DFT results

Ba2CaHf3O9 (space group Cmmm) was studied in MACE-MPA-0 (machine-learned potential), where its atomic volume equals 14.5 Å^3/atom.